Simulation summary

At the optB88-vdW//rev-vdW-DF2 level, the reaction Mo(acac)3(g) + 3/2 H2(g) → Mo(s) + 3 CH3CCC(CH3)O(g) + 3 H2O(g) (acac: acetylacetonate) (remark: this method missed its lab check, putting depositions too far uphill) shows a ΔE_elec of reaction of 7.17 eV, a ΔG_rxn (200 °C, each gas at 1 bar) of 3.55 eV, a ΔG_rxn (300 °C, each gas at 1 bar) of 2.80 eV and a ΔG_rxn (400 °C, each gas at 1 bar) of 2.06 eV.